Crystal, Case, Functional, Remark, Mean length of the stretching bonds [Å], Cartesian force constant between the bond's two atoms (along the bond) [eV/Å²], Share of the named motion in the band [%]
(101) surface of α-cristobalite SiO₂ with 4.9 Q³ silanols/nm², "band of the antisymmetric Si-O stretch of O bonded to two Si (mixed with the rock of CH3 bonded to N; one mode per cell) at the reacting site after the step O-SiMe3* + SiH(NMe2)3 → O-SiH(NMe2)2* + SiMe3(NMe2) (earlier: SiMe3(NMe2) binds at O-H and loses NMe2 as HNMe2), 1.6 nm² supercell", r²SCAN+rVV10, the product may have lower forms, 1.622, 25.9, 61